Calculated properties

1. In$_4$GaP$_3$Sb$_2$ (R3m, No. 160): r2SCAN a-axis lattice constant 4.293 Å, c-axis lattice parameter 53.09 Å, ρ$_{calc}$ 5.087 g cm⁻³, average nearest-neighbor distance ⟨d$_{NN}$⟩ 2.588 Å, minimum distance from Sb to its nearest neighbors 2.649 Å, maximum first-shell bond length around antimony 2.820 Å
2. K$_2$HfH$_6$ (P$\bar{6}$2m, No. 189), +1% (0001) biaxial strain: r2SCAN a-axis lattice constant 6.381 Å, c-axis lattice parameter 3.251 Å, ρ$_{calc}$ 3.805 g cm⁻³, average nearest-neighbor distance ⟨d$_{NN}$⟩ 2.147 Å, minimum distance from K to its nearest neighbors 2.674 Å, maximum first-shell bond length around potassium 2.750 Å
3. CrTe2 (Cmcm): rVV10 a-axis lattice constant 3.715 Å, unit cell dimension b 6.390 Å, c-axis lattice parameter 13.22 Å, ρ$_{calc}$ 6.504 g cm⁻³, average nearest-neighbor distance ⟨d$_{NN}$⟩ 2.710 Å
4. HfSeTe (P-3m1): r2SCAN+D3(BJ) a-axis lattice constant 3.846 Å, c-axis lattice parameter 13.05 Å, ρ$_{calc}$ 7.651 g cm⁻³, average nearest-neighbor distance ⟨d$_{NN}$⟩ 2.774 Å
5. CaTeF6 (Fm-3m): HSE06 a-axis lattice constant 8.668 Å, ρ$_{calc}$ 2.872 g cm⁻³, average nearest-neighbor distance ⟨d$_{NN}$⟩ 2.090 Å
6. Rb2ThPbS4 (P2/m): r2SCAN a-axis lattice constant 7.444 Å, unit cell dimension b 4.275 Å, c-axis lattice parameter 8.004 Å, ρ$_{calc}$ 5.051 g cm⁻³, average nearest-neighbor distance ⟨d$_{NN}$⟩ 2.963 Å, conventional unit cell angle β 107.6 °
7. rock-salt CsBr (Fm$\bar{3}$m, No. 225): r2SCAN a-axis lattice constant 7.318 Å, ρ$_{calc}$ 3.607 g cm⁻³, average nearest-neighbor distance ⟨d$_{NN}$⟩ 3.659 Å, mean separation ⟨d⟩ between cesium and its 6 closest neighbors 3.659 Å; vs observed: a = 7.23 Å (β, rock-salt); CsBr (Pm-3m): density = 4.43 g/cm³ (initial density of shock specimen)
8. AuAsO$_4$ (I$\bar{4}$, No. 82): r2SCAN a-axis lattice constant 6.045 Å, c-axis lattice parameter 4.473 Å, ρ$_{calc}$ 6.825 g cm⁻³, average nearest-neighbor distance ⟨d$_{NN}$⟩ 1.760 Å